DFT results

Calculations on selenium-site tellurium (Te$_{Se}$) (6-fold site) in Y$_4$Se$_3$O$_2$ (C2/m, #12) (site fraction 1/9) with r2SCAN+rVV10+SOC (remark: doubtful: it includes the strain energy of another functional's geometry) yield a ΔE$_{sub}$ of 1.63 eV.